Calculated properties

compound  space group  case  functional  remark  result
individual Pd adatom at the Rh(111) B-step with triangular microfacets  -  -  transition-state theory on PBEsol  the same calculation in r2SCAN+rVV10 missed its lab check on barriers  step-down hop rate per path at 25 °C 58 s⁻¹; step-down hop rate per path at 100 °C 7200 s⁻¹; step-down hop rate per path at 250 °C 1.7e+06 s⁻¹; step-down hop rate per path at 400 °C 3.7e+07 s⁻¹
freely suspended single-layer graphene  -  one impact of a neutral 25 eV Ar atom, normal incidence, impact parameters 0.76 Å and 0.86 Å to two topmost C atoms, T = 0 K, at maximum force on the projectile  r²SCAN molecular dynamics  one trajectory, not a mean  F_projectile 23.6 eV/Å; projectile distance to the closest carbon atom 1.71 angstrom; vertical distance of the projectile below the host's top atom (negative above it) -1.15 angstrom; kinetic energy of the projectile 6.70 eV
amorphous InGaZnO4 with 6.9 OH per nm²  -  Zn atom (bonded to 2 C, and to O of the surface) of intact adsorbed ZnEt2, coverage 0.43 per nm²  PBEsol ΔSCF on r²SCAN+rVV10 geometries  its lab check passed, but had no case like this; one small patch, and a learned potential made the glass; the surface is metastable, as it has a lower form  XPS chemical shift of Zn 2p3/2 from the substrate component 0.58 eV
aminated m-HfO2(001) (3.8 μ-NH2 nm⁻², 3.8 μ-OH nm⁻²)  -  surface Hf atom (bonded to 5 O, and to 2 O of the adsorbate; 1.3 Å below the adsorbate-free surface's top heavy atom) beside reacted CO2 (turned into CH2NO2 (with NH2 from the slab, on Hf)), surface concentration Γ = 0.95 nm⁻²  r²SCAN ΔSCF on r²SCAN+rVV10 geometries  its lab check passed, but had no case like this; the surface is metastable, as it has a lower form; its calibration, in a metal, may not carry over; other products may be lower; less sure for a transition metal in a compound  binding energy Eb of the hafnium 4f7/2 level with respect to the vacuum level of the surface without adsorbates (calibrated to one measured line) 20.79 eV
Ni3Si (trinickel silicide)  Pm-3m, #221  bound He–vacancy pair, with the vacancy on the Ni site,, He with 8 Ni and 4 Si neighbors  r²SCAN+rVV10 on rescaled r²SCAN geometries  not checked against measurements  vacancy trapping energy of interstitial helium neglecting zero-point energy (positive when trapping is favorable) 3.03 eV; energy released when the vacancy captures an interstitial He atom (positive if exothermic, with r²SCAN zero-point correction) 3.04 eV
thermal ALD of CuAl on Al/Cu-terminated η2-CuAl(001) (axes b < c < a) from [Cu(Me-amd)]2, then AlCl3, then H2  -  doses: 10 Pa for 2 s then 100 Pa for 10 s then 100 Pa for 10 s, with 5 s purges, Me-amd: N,N'-dimethylacetamidinate  a mean-field microkinetic model on r²SCAN+rVV10//rev-vdW-DF2 (worse than guessing on published processes)  this model missed its lab check; growth from the precursor alone may be false; the precursor already loosens a ligand as it lands; the model has no sink for the precursor's carbon, so any that stays limits growth; saturation is unsure, as dense layers rebuild the surface; self-limited growth, off the film's composition, with solid C favoured; growth that counts as self-limited may still rise with the dose  net GPC (Al, 400 °C) 0.028 atoms/nm²; net GPC (Cu, 400 °C) 3.8 atoms/nm²
cubic lanthanum(III) oxide  -  P dopant on a La site, at the 8a Wyckoff position, CN = 6 (O), d_avg = 2.45 Å, Δμi = 0 for all exchanged species, referenced to the pure elements  DFT-HSE06  a hybrid suits this metal reservoir poorly; not checked against measurements  energy of defect formation with the Fermi level at the gap centre 3.61 eV; q minimizing the formation energy E_f(q) at EF = Eg/2 above the VBM 2 e; E_f(q = +2, EF = E_VBM) -1.34 eV; E_f(q = 0, EF = E_VBM) 5.42 eV
Hf0.5Zr0.5O2 (polar orthorhombic, No. 29) doped with Ca and Ta on 6.25% and 12.5% of the cation sites respectively  -  zero stress, single Hf13Zr13Ta4Ca2O64 SQS, homogeneous polarization switching via the tetragonal phase  DFT-PBEsol  not checked against measurements; the tetragonal structure is distorted  activation barrier for ferroelectric switching 51.1 meV per formula unit; ΔE between final and initial polarization states, E_final − E_initial, with dopants kept on their original sites -13.3 meV per formula unit; spontaneous polarisation along c, taken as half the switched charge 53.5 μC/cm²
NH2/NH-terminated β-Si3N4(0001) with 6.0 NH2 nm⁻² and 6.0 NH nm⁻²  -  N atom (in a molecule with no bond to the surface; bonded to C and W; one of 2 alike) of intact adsorbed W(NtBu)2(NMe2)2, surface concentration Γ = 0.67 nm⁻²  r²SCAN+rVV10  -  internuclear distance of the nitrogen-carbon bond 1.44 angstrom; internuclear distance of the nitrogen-tungsten bond 1.77 angstrom; z coordinate relative to the highest non-hydrogen atom of the slab without adsorbate 3.9 angstrom
gas-phase silylation reaction MoOF4 + Si2Cl6 → MoO(SiCl3)F3 + SiCl3F  -  -  ωB97X-D3(BJ)  -  entropy change of the reaction at 298 K and 1 bar 18.2 J/(mol K); vibrational zero-point term in ΔrH 0.4 kJ/mol
a single Sn adatom on Mo(211)  -  -  RPBE  the same calculation in r2SCAN+rVV10 missed its lab check on metal adatoms  energy change on adsorbing an isolated atom on the surface (negative if bound) -4.377 eV
amorphous Na2Si2O5  -  reaction Na-O + NH3 → Na-NH2 + H-O of one molecule with one Na-O bond, mean over 3 typical bonds  rev-vdW-DF2 on r²SCAN+rVV10 geometries  the same calculation in r2SCAN+rVV10 missed its lab check on reaction energies; a learned potential made the glass; the search is unsure in glasses with a metal; many such bonds gave no path; at some sites the attacked bond doesn't fully break; at some sites it includes a lasting rearrangement of the glass  energy change on reaction, starting from the free gas and the gas-free glass (negative when favoured) 1.76 eV